O vacancy near the interface of SiO2 on Si3N4, site in the amorphous SiO2 film, 4.1 Å off interface 2, CN = 2 (Si)
functional: hybrid DFT (HSE06)
remark: one site in one model; a metastable level; not converged with the cell's size; this method missed its lab check
(0/-1) charge transition level above the a-Si3N4 VBM: 1.87 eV
energy from the 0/-1 transition level up to the amorphous Si3N4 CBM: 2.57 eV
(0/-1) charge transition level above the a-SiO2 VBM: 4.23 eV
energy from the 0/-1 transition level up to the amorphous SiO2 CBM: 3.24 eV